Computed values

According to HSE06 (on a learned potential's structures, which DFT didn't relax again where its forces were small, with any size correction from that potential's own relaxations, and in HSE06's lattice), cubic double perovskite Sr2AlNbO6 (ion: H, by: interstitial, directions: 3) has a 3D migration barrier of interstitial H (HSE06) of 0.61 eV. According to HSE06 (on a learned potential's structures, which DFT didn't relax again where its forces were small, with any size correction from that potential's own relaxations, and in HSE06's lattice), scheelite-type YVO4 (ion: H, by: interstitial, directions: 3) has a 3D migration barrier of interstitial H (HSE06) of 0.61 eV. According to a search for hops corrected in HSE06 (with a learned potential, which alone relaxed some or all structures), Ba3SrIn2Ta2O12 in Pn-3m (ion: H, by: interstitial, directions: 3) has a 3D migration barrier of interstitial H (HSE06) of 0.55 eV. According to a search for hops corrected in HSE06 (with a learned potential, which alone relaxed some or all structures), GeO2 in Ia-3d (ion: H, by: interstitial, directions: 3) has a 3D migration barrier of interstitial H (HSE06) of 0.22 eV. At the a search for hops corrected in HSE06 (with a learned potential, which alone relaxed some or all structures) level, BaHfGe2O7 in P21/c (ion: H, by: interstitial, directions: 3) shows a 3D migration barrier of interstitial H (HSE06) of 1.07 eV. According to HSE06 (on a learned potential's structures, which DFT didn't relax again where its forces were small, with any size correction from that potential's own relaxations, and in HSE06's lattice), zircon-type ScVO4 has a 3D migration barrier of interstitial H (HSE06) of 0.60 eV. According to a search for hops corrected in HSE06 (with a learned potential, which alone relaxed some or all structures), Na3In2V3O12 in Ia-3d (ion: H, by: interstitial, directions: 3) has a 3D migration barrier of interstitial H (HSE06) of 0.73 eV. According to HSE06 (on a learned potential's structures, which DFT didn't relax again where its forces were small, with any size correction from that potential's own relaxations, and in HSE06's lattice), monoclinic CaFeO3 (ion: H, by: interstitial, directions: 3) has a 3D migration barrier of interstitial H (HSE06) of 0.42 eV.